Simulation summary

In2ZnGeN4 (100) (space group I-42m, tetragonal), 9.5 Å thin film by HISS => theoretical electronic band gap 0.67 eV
Sc2O (001) (space group I41/amd, tetragonal), 12.0 Å thin film by r2SCAN => average distance from each atom to its closest neighbor 2.190 Å, separation of the film's two opposite outermost atomic planes 9.929 Å, shortest interatomic distance 2.187 Å
Pd9TiY2 (space group P4/mmm, tetragonal), neutral Y vacancy (VY), 24-atom simulation cell by HSE06 => density of states within about 0.4 eV of the Fermi energy 0.391 states/eV per atom
TlFrCl3, (110) film, thickness ≈ 8 Å, I substituted for the outermost Cl by mBEEF => CBM depth below vacuum 5.02 eV
ThCr2Si2-type Ir2GdSi2 (100), 8.1 Å thin film by PBEsol (remark: not the ground state) => surface energy σ 2.27 J m-2
PdZr6Se2 (space group P-62m, hexagonal) by r2SCAN => density of states within about 0.2 eV of the Fermi energy 0.515 states/eV per atom
Ag4BaAs2 (001) (space group P42/mnm, tetragonal), 8.6 Å thin film by HISS => work function Φ 4.30 eV
Cs4KCuO2Se (space group P4/mmm), neutral Cs-on-K antisite, 36-atom cell, from the pure elements by HSE06 (remark: doubtful: it includes the strain energy of another functional's geometry) => E_form 0.14 eV
La3Rh7Au2 (space group C2/m), neutral La-on-Au antisite, 36-atom cell, from the pure elements by r2SCAN+SOC (remark: doubtful: it includes the strain energy of another functional's geometry) => E_form -0.15 eV
Rh6HfGe3P (space group P-6m2, hexagonal), neutral interstitial H atom (H_{i}), 33 atoms per supercell, pure elements as reference by r2SCAN+D3(BJ)+SOC (remark: doubtful: it includes the strain energy of another functional's geometry) => E_form 0.46 eV
In5N3P2 (space group Cm, monoclinic), Hg substituting for In (HgIn) (site 3 of 5), 1 of 15 replaced by HSE06 => density of states within about 0.4 eV of the Fermi energy 0.095 states/eV per atom
SnInBr3 (10-10) (space group R-3, rhombohedral), 8.9 Å thin film by optPBE-vdW (remark: doubtful: it includes the strain energy of another functional's geometry) => surface energy σ 0.17 J m-2
HfFe2F8 (110) (space group I-42m, tetragonal), 10.4 Å thin film by HISS => highest spin moment of any atom 3.621 Bohr magnetons
GaIn2BP4 (space group Pm, monoclinic) by r2SCAN => a 6.679 Å, b 3.861 Å, unit-cell parameter c 6.781 Å
SrAuP (space group Pmmm), neutral Au-on-P antisite, 24-atom cell, from the pure elements by WC (remark: doubtful: it includes the strain energy of another functional's geometry) => E_form 0.94 eV
Pd3Cu5 (space group Cmmm) by LDA (remark: doubtful: it includes the strain energy of another functional's geometry) => E_form -0.07 eV atom⁻¹